First-principles data

compound & symmetry & system & method & remark & ordinary R$_{H}$ at 295 K (low-field limit, negative if electron-like) [×10⁻¹⁰ m³/C] \\
\hline
La5Ru3Al2 & I213 & r2SCAN structure & PBEsol + Boltzmann transport with a constant relaxation time & the same calculation in r2SCAN missed its lab check on Hall coefficients for a constant mean free path & 2.24 \\